First-principles data

Ag_Zn in ZnO (charge state 0, total spin 1/2, approximate point group C3v) was studied in DD-PBE0 on HSE06 geometries, where its net unpaired spin on all silver atoms combined equals 0.45 electrons, its net unpaired spin on all oxygen atoms combined equals 0.54 electrons and its net unpaired spin on all zinc atoms combined equals 0.01 electrons.